Simulation summary

LiAg3ZrSe4 (space group P-43m)
functional: SevenNet-l3i5+D3(BJ) (machine-learned potential)
longitudinal speed of sound in a polycrystal: 2.973 km/s
transverse speed of sound in a polycrystal: 1.411 km/s
elastic Debye temperature: 161.4 K

RuCuP (space group #216)
functional: SevenNet-l3i5 (machine-learned potential)
longitudinal speed of sound in a polycrystal: 4.837 km/s
transverse speed of sound in a polycrystal: 1.663 km/s
elastic Debye temperature: 237.0 K

Ca3MgN (space group Pm-3m)
functional: PET-MAD-S 1.6 (machine-learned potential)
longitudinal speed of sound in a polycrystal: 5.970 km/s
transverse speed of sound in a polycrystal: 3.556 km/s
elastic Debye temperature: 401.3 K

Al₅BiAs₂Se₃ (space group #25)
functional: PBEsol
longitudinal speed of sound in a polycrystal: 4.096 km/s
transverse speed of sound in a polycrystal: 2.243 km/s
elastic Debye temperature: 253.2 K

Ca2HfVSb4 (space group P2/m)
functional: PBEsol
longitudinal speed of sound in a polycrystal: 3.848 km/s
transverse speed of sound in a polycrystal: 2.043 km/s
elastic Debye temperature: 230.0 K

ordered ZrZnAl₁.₅In₀.₅ (space group #69)
functional: HSE06
longitudinal speed of sound in a polycrystal: 5.893 km/s
transverse speed of sound in a polycrystal: 3.585 km/s
elastic Debye temperature: 452.7 K

NiPt₂B₃ (space group #12)
functional: PBEsol
longitudinal speed of sound in a polycrystal: 4.994 km/s
transverse speed of sound in a polycrystal: 2.404 km/s
elastic Debye temperature: 367.8 K

ordered Cd₀.₇₅Hg₀.₂₅SbAs₀.₅P₀.₅ (space group #8)
functional: PBEsol
longitudinal speed of sound in a polycrystal: 2.947 km/s
transverse speed of sound in a polycrystal: 1.451 km/s
elastic Debye temperature: 169.2 K